- Cs2AgScCl6 (space group Fm-3m): DD-RSH-CAM with spin-orbit coupling calculated band gap 7.16 eV
- C4 Mg1 O1 Si4 (space group P3m1): PBEsol calculated band gap 1.13 eV
- Cd2 Ni1 Ti5 (space group P4mm): r2SCAN calculated band gap 0.00 eV
- Cu1 Nb1 Si1 (space group Cmcm): r2SCAN calculated band gap 0.00 eV
- SrFeO4 (space group I41/a): HSE06 calculated band gap 3.08 eV
- SrAl2C2 (space group P-3m1): r2SCAN calculated band gap 0.71 eV
- Ga1 K1 O4 Ti1 (space group I-4): HSE06 calculated band gap 6.09 eV
- Cr1 Li15 O8 (space group Cm): HSE06 calculated band gap 2.92 eV
- N5 Sc4 Zr1 (space group I4/mmm): r2SCAN calculated band gap 0.00 eV
- ScZrAs2 (space group R-3m): r2SCAN calculated band gap 0.00 eV
- BeB2O4 (space group Cc): HSE06 calculated band gap 9.79 eV
- SrTe2O7 (space group P212121): r2SCANh calculated band gap 3.31 eV